First-principles data

zircon-type ZrSiO$_4$, La–La defect pair (La$_{Zr}$–La$_{Zr}$), charge +2, spin 2, about C2 symmetry, nucleus: O with 1 Si at 1.65 Å and 2 Zr at 2.20 to 2.30 Å, 2.3 Å from the atom with the most spin, mean of 2 alike by hybrid DFT (HSE06) (remark: the defect's images may have set the spin's place) -> isotropic part of the ¹⁷O hyperfine tensor -11.4 MHz, ¹⁷O anisotropic hfi parameter (A∥ − a)/2 -11.8 MHz, oxygen-17 quadrupole coupling constant (QCC) 3.51 MHz, η$_{EFG}$ 0.65, Voronoi spin population of the atom 0.283 electrons, integrated s spin density inside the atomic PAW sphere 0.007 electrons
4H-SiC(0001) slab with one H atom bonded to each top-layer Si atom, F atom (in HF, which has no bond to the surface; bonded to H; donating an H bond to F) of reacted F2 (split into F (on Si) and HF (with H from the slab, with no bond to the surface)), surface coverage 1.02 nm⁻² by r²SCAN ΔSCF on r²SCAN+rVV10 geometries (remark: not checked against measurements; other products may be lower) -> F 1s core-level shift (CLS) from F bonded to F in the free F$_2$ molecule -5.23 eV, F 1s XPS shift, initial-state part (ref. F bonded to F in F$_2$ gas) -4.16 eV, final-state term of the F 1s CLS (ref. F bound to F in gas-phase F$_2$) -1.07 eV
monoclinic ZrO$_2$, Mo on the Zr site (Mo$_{Zr}$), charge -1, spin 3/2, about C1 symmetry, nucleus: Zr with 7 O at 2.06 to 2.27 Å, 3.18 Å from the atom with the most spin by PBEsol on HSE06 geometries (remark: not checked against measurements) -> ⁹¹Zr quadrupole coupling constant C$_Q$ -21.2 MHz
exchange reaction WH$_3$(O)Cl(g) + AlH$_3$(g) → WH$_4$(O)(g) + AlH$_2$Cl(g) by ωB97X-D3(BJ) -> entropy of reaction at 298 K and 1 bar 16.9 J/(mol K), reaction zero-point energy change ΔE$_{ZPE}$ 0.8 kJ/mol
TiN in Fm$\bar{3}$m, ordered alloy with O on 1 of 8 N sites, neutral Ti8N7O cell of symmetry Fm-3m, in tension along [100], other stresses relaxed by DFT (r2SCAN) -> lateral strain in the [010] direction at 1% elongation -0.2 %, lateral strain in the [010] direction at 2.5% elongation -0.4 %, lateral strain in the [010] direction at 5% elongation -0.9 %, lateral strain in the [010] direction at 7.5% elongation -1.3 %, lateral strain in the [010] direction at 10% elongation -1.6 %, lateral strain in the [010] direction at 11.2% elongation -1.8 %
MgZnO$_2$ in space group Pmc2₁ doped to 2.6×10²¹ cm⁻³ with Ga on the Mg sublattice (12.5% of sites), ordered-alloy model, periodic arrangement of neutral dopant atoms, cell size and shape as in the undoped r2SCAN bulk by DFT (r2SCAN) (remark: not checked against measurements) -> SOC-induced change in E$_F$ − E$_{CBM}$ (undoped host, rigid-band approximation, same electron concentration) -0.001 eV
pristine palladium (111) substrate, surface Pd atom (bonded to 9 Pd, and to O of the adsorbate; level with the adsorbate-free surface's top heavy atom; one of 3 alike) beside the adsorbed product of the step H2O → OH* + H* (H2O dissociates at a bond to H), surface coverage 0.95 nm⁻² by RPBE ΔSCF on r²SCAN+rVV10 geometries (remark: the product may have lower forms) -> E$_B$(Pd 3d5/2) (E$_F$ = 0, calibrated to one experimental line) 334.94 eV, Pd 3d5/2 binding energy shift relative to the substrate peak -0.14 eV
gaseous LuBr3, name: lutetium tribromide by G0W0@ωB97X-D3(BJ)//ωB97X-D3(BJ) (remark: not checked against measurements) -> BE of occupied level 7 (levels counted from the highest, degeneracies grouped) 23.6 eV, BE of occupied level 8 (levels counted from the highest, degeneracies grouped) 37.6 eV
reaction Ge(OH)$_3$-GeH$_3$ + NH$_2$O⁻ (Ge-Ge cleavage, aqueous, Ge cluster model), associative pathway, 3 additional explicit waters, etchant concentration 1 mol/L by LC-ωPBE-D3(BJ)/SMD//B3LYP-D4 (remark: this method missed its lab check) -> G$_{rel}$ of the product complex (25 °C, reference: infinitely separated reactants) -16.8 kJ/mol
reaction Rh(cod)(Cp)* → Rh(cod)* + (Cp)* on Rh(211) precovered with 7.3 CO per nm², 1.78 nm² cell, cod: 1,5-cyclooctadiene by rev-vdW-DF2 (remark: this method missed its lab check on clean surfaces' barriers) -> transition-state energy referenced to the vapour-phase reactant -1.83 eV, coverage-induced shift of the transition-state energy from its clean-surface value, both relative to the gas phase 1.09 eV
CuCl$_2$(001), reaction Cu(Me2amd)2* → Cu vacancy + Cu(Me2amd)2(g) (Me2amd = N,N'-dimethylacetamidinate) at a top Cu atom (originally bonded to 4 Cl), A = 1.67 nm² per surface cell by RPBE//r²SCAN+rVV10 (remark: not checked against measurements; a lower magnetic state may exist; a state is an ion pair, not a neutral adsorbed molecule; a state may be metastable; an electron also moves, which the equation doesn't show; its electronic state is in doubt) -> etch product desorption energy 0.66 eV
amorphous In2O3, O atom (bonded to 3 In; 3.70 Å from the defect) at interstitial H (charge -1; as a hydroxyl; nearest metals In at 2.5 Å, In at 2.7 Å, In at 2.9 Å, In at 2.9 Å and In at 3.1 Å) by LAK on r²SCAN geometries (remark: such values missed their lab check; a learned potential made the glass; the structure isn't a minimum in HSE06; it may ionize in a larger cell; metals trap two of the electrons, and in HSE06 such forms are almost never as stable as charge +1) -> ¹⁷O quadrupole coupling constant (C_Q) 4.63 MHz